DFT (LDA) run on V6Cr2Mo3In [Immm], at 12 gigapascals finished: average DOS within approximately ±0.4 eV of the Fermi level = 0.789 states/eV per atom
BLYP run on Ga4Al2N5As [Cm] (remark: doubtful) finished: average DOS within approximately ±0.4 eV of the Fermi level = 0.038 states/eV per atom
DFT-PBEsol run on NaHg [Pmma], at 4 GPa, started as Cmcm finished: average DOS within approximately ±0.4 eV of the Fermi level = 0.364 states/eV per atom, relative enthalpy ΔH vs. the Pmma polymorph = 3.900 meV atom⁻¹
DFT (LDA) run on copper manganite [Fd-3m], spin arrangement: tetrahedral finished: average DOS within approximately ±0.4 eV of the Fermi level = 0.646 states/eV per atom, highest spin moment of any atom = 2.224 Bohr magnetons, energy relative to the solution from a ferromagnetic initial guess = 97.43 meV per Mn atom
DFT-r2SCAN run on Cd7S2SeTe4 [R3m] finished: average DOS within approximately ±0.4 eV of the Fermi level = 0.234 states/eV per atom
DFT-PBEsol run on V8Ga4BC3 [R3m], ε_biax = +0.8% in the (0001) plane finished: average DOS within approximately ±0.4 eV of the Fermi level = 0.536 states/eV per atom, energy relative to the unstrained structure = 1.418 meV atom⁻¹, half-trace of the in-plane stress tensor (compression negative) = 2.669 GPa
DFT-HSE06 run on ZrNbHg6 [Amm2] finished: average DOS within approximately ±0.4 eV of the Fermi level = 0.524 states/eV per atom
MN15-L run on RbMnC3N3 [Fm-3m] finished: average DOS within approximately ±0.4 eV of the Fermi level = 0.213 states/eV per atom, spin polarisation in the vicinity of the Fermi level = -100 %, highest spin moment of any atom = 1.778 Bohr magnetons
DFT-PBEsol run on Au6In5Bi [R32], ε_[1-100] = +4.5%, uniaxial finished: average DOS within approximately ±0.4 eV of the Fermi level = 0.379 states/eV per atom, σ_uniaxial (tensile > 0) = 2.143 GPa
r2SCAN+rVV10 run on Ge3Bi2Te6 [R3m], ε_[11-20] = +1.5%, uniaxial finished: average DOS within approximately ±0.4 eV of the Fermi level = 0.221 states/eV per atom, energy relative to the unstrained structure = 0.978 meV atom⁻¹, σ_uniaxial (tensile > 0) = 0.719 GPa
LAK run on Co2AgS4 [Fd-3m], at 7.5 GPa finished: average DOS within approximately ±0.4 eV of the Fermi level = 0.423 states/eV per atom
DFT-r2SCAN run on Ge5Se7 [C2/m], +3% [100] uniaxial strain, lateral dimensions fixed (remark: doubtful) finished: average DOS within approximately ±0.4 eV of the Fermi level = 0.249 states/eV per atom
DFT-PBEsol run on Sc3Ti3P2As3Sb [Cm], on the lattice of Y3Sc3P2As3Sb finished: average DOS within approximately ±0.4 eV of the Fermi level = 0.584 states/eV per atom
DFT-r2SCAN run on Y2Au2ZnHg2 [P1] (remark: doubtful: a label or description may not fit the structure that was computed) finished: average DOS within approximately ±0.4 eV of the Fermi level = 0.477 states/eV per atom
WC run on SrY2S3 [P-3m1], P-3m1 chemical order, 33% hetero-pairs finished: average DOS within approximately ±0.4 eV of the Fermi level = 0.340 states/eV per atom
r2SCAN+D3(BJ)-ATM run on niobium ditelluride [P-6m2], ε_[1-100] = -3%, uniaxial finished: average DOS within approximately ±0.4 eV of the Fermi level = 0.745 states/eV per atom
DFT-r2SCAN run on Pd3Au2Al [Cmmm], ε_biax = -1% in the (001) plane finished: average DOS within approximately ±0.4 eV of the Fermi level = 0.280 states/eV per atom, energy relative to the unstrained structure = 1.015 meV atom⁻¹, half-trace of the in-plane stress tensor (compression negative) = -0.991 GPa
DFT-r2SCAN run on Ba4NiAgO8 [Cmmm], +2% [100] uniaxial strain, lateral dimensions fixed finished: average DOS within approximately ±0.4 eV of the Fermi level = 0.619 states/eV per atom, spin polarisation in the vicinity of the Fermi level = -27.11 %, highest spin moment of any atom = 0.272 Bohr magnetons, energy relative to the unstrained structure = 2.190 meV atom⁻¹, σ_uniaxial (tensile > 0) = 3.016 GPa
DFT-PBEsol run on Hf6MnAsP [P-6], ferromagnetic finished: average DOS within approximately ±0.4 eV of the Fermi level = 0.804 states/eV per atom, spin polarisation in the vicinity of the Fermi level = 0.10 %
DFT-HSE06 run on Ru7Ge3Si [P-6m2] finished: average DOS within approximately ±0.4 eV of the Fermi level = 0.431 states/eV per atom, spin polarisation in the vicinity of the Fermi level = 5.65 %, highest spin moment of any atom = 1.614 Bohr magnetons
SCAN run on PtSSe [P3m1], at 1.5 gigapascals finished: average DOS within approximately ±0.4 eV of the Fermi level = 0.184 states/eV per atom
DFT-r2SCAN run on Ba4IrSe6 [R-3c] finished: average DOS within approximately ±0.4 eV of the Fermi level = 0.667 states/eV per atom
DFT (LDA) run on Ti7C2N5 [C2/m], at 8 gigapascals finished: average DOS within approximately ±0.4 eV of the Fermi level = 0.344 states/eV per atom
DFT-r2SCAN run on Mn3Co2PtNi2 [Fmm2], (001) biaxial strain, ε_∥ = +2.4%, ε_⊥ = 0 (remark: doubtful: it relaxed to a cell whose proportions differ from the given one's by over 8%) finished: average DOS within approximately ±0.4 eV of the Fermi level = 0.627 states/eV per atom, highest spin moment of any atom = 3.924 Bohr magnetons, energy relative to the unstrained structure = 14.27 meV atom⁻¹, half-trace of the in-plane stress tensor (compression negative) = 7.159 GPa